Calculated properties

Q: What does HISS give for Ti$_3$SbO$_2$ [P-3m1]?
A: The calculated VBM–CBM gap is 0.00 eV.